4H-SiC (space group P6_3mc, No. 186), Ru-for-Si substitution (Ru_Si), 4H polytype, charge +1, spin 1/2, on the hexagonal site of Si, about C1 symmetry, nucleus: Si with 4 C at 1.88 to 1.90 Å, 3.12 Å from the atom with the most spin by DD-PBE0 on HSE06 geometries (remark: sensitive to the k-mesh; the isotropic part lacks core polarization) -> ²⁹Si isotropic hyperfine coupling constant -9.39 MHz, anisotropic ²⁹Si hyperfine constant b (A∥ = a + 2b) -3.90 MHz